Within r2SCAN, intermetallic Sr4AgIn in No. 11 is found to have a mean Bader basin volume (Sr) of 26.8 Å³, a mean Bader basin volume (Ag) of 54.4 Å³ and a mean Bader basin volume (In) of 70.2 Å³.

Within r2SCAN, the francium iridium oxide FrIrO3 in No. 194 is found to have a mean Bader basin volume (Fr) of 38.7 Å³, a mean Bader basin volume (Ir) of 11.7 Å³ and a mean Bader basin volume (O) of 14.8 Å³.

the barium lanthanum selenide BaLa2Se4 in No. 63 was studied in r2SCAN+rVV10, where its mean Bader basin volume (Ba) equals 28.1 Å³, its mean Bader basin volume (La) equals 22.2 Å³ and its mean Bader basin volume (Se) equals 38.6 Å³.

Cs5OCl2F in No. 36 was studied in r2SCAN+rVV10, where its mean Bader basin volume (Cs) equals 38.3 Å³, its mean Bader basin volume (O) equals 20.5 Å³, its mean Bader basin volume (Cl) equals 37.3 Å³ and its mean Bader basin volume (F) equals 19.3 Å³.

Within r2SCAN, intermetallic V5Cr4Au in No. 123 is found to have a mean Bader basin volume (V) of 11.5 Å³, a mean Bader basin volume (Cr) of 14.0 Å³ and a mean Bader basin volume (Au) of 20.7 Å³.

Within r2SCAN+U, the rubidium lead plutonium oxide Rb2PbPu3O12 in No. 2 is found to have a mean Bader basin volume (Rb) of 28.3 Å³, a mean Bader basin volume (Pb) of 20.7 Å³, a mean Bader basin volume (Pu) of 13.6 Å³ and a mean Bader basin volume (O) of 15.6 Å³.

ZnInGaTeS3 in P1 was studied in r2SCAN+rVV10, where its mean Bader basin volume (Zn) equals 14.2 Å³, its mean Bader basin volume (In) equals 20.0 Å³, its mean Bader basin volume (Ga) equals 13.7 Å³, its mean Bader basin volume (Te) equals 37.8 Å³ and its mean Bader basin volume (S) equals 29.2 Å³.

La5NiGa2 in Pbam was studied in r2SCAN, where its mean Bader basin volume (La) equals 27.3 Å³, its mean Bader basin volume (Ni) equals 27.6 Å³ and its mean Bader basin volume (Ga) equals 34.2 Å³.

Cu6GaO8Br in Fm-3m was studied in r2SCAN, where its mean Bader basin volume (Cu) equals 9.9 Å³, its mean Bader basin volume (Ga) equals 7.7 Å³, its mean Bader basin volume (Br) equals 29.4 Å³ and its mean Bader basin volume (O) equals 10.6 Å³.

intermetallic SrZnAl2 in No. 63 was studied in r2SCAN, where its mean Bader basin volume (Sr) equals 21.0 Å³, its mean Bader basin volume (Zn) equals 26.6 Å³ and its mean Bader basin volume (Al) equals 21.7 Å³.

Within r2SCAN+rVV10, the yttrium tin selenide Y2SnSe4 in No. 63 is found to have a mean Bader basin volume (Y) of 15.2 Å³, a mean Bader basin volume (Sn) of 24.3 Å³ and a mean Bader basin volume (Se) of 34.1 Å³.

Within r2SCAN, intermetallic LaAgZn2 in No. 225 is found to have a mean Bader basin volume (La) of 21.9 Å³, a mean Bader basin volume (Ag) of 22.8 Å³ and a mean Bader basin volume (Zn) of 19.0 Å³.

Within r2SCAN, intermetallic VPd5Au2 in No. 55 is found to have a mean Bader basin volume (V) of 10.2 Å³, a mean Bader basin volume (Pd) of 15.5 Å³ and a mean Bader basin volume (Au) of 17.8 Å³.

intermetallic ZrFeIrAl in No. 216 was studied in r2SCAN, where its mean Bader basin volume (Zr) equals 11.8 Å³, its mean Bader basin volume (Fe) equals 14.8 Å³, its mean Bader basin volume (Ir) equals 26.0 Å³ and its mean Bader basin volume (Al) equals 6.6 Å³.

the rubidium manganese indium chloride RbMnInCl4 in No. 11 was studied in r2SCAN+U+rVV10, where its mean Bader basin volume (Rb) equals 28.7 Å³, its mean Bader basin volume (Mn) equals 13.3 Å³, its mean Bader basin volume (In) equals 30.9 Å³ and its mean Bader basin volume (Cl) equals 33.2 Å³.

Mn2TaSe6 in C2/m was studied in r2SCAN+rVV10, where its mean Bader basin volume (Mn) equals 10.4 Å³, its mean Bader basin volume (Ta) equals 13.2 Å³ and its mean Bader basin volume (Se) equals 27.2 Å³.